[DFT-LDA] an antiparallel bilayer of MoSi2N4 in AbBcBbA AcCbCcA stacking, sites lettered from the bottom, anions in capitals (remark: not checked against measurements): energy relative to AbBcBbA BaAcAaB stacking = 60.40 meV per unit cell, vertical separation between the closest atomic planes of neighboring layers = 3.592 Å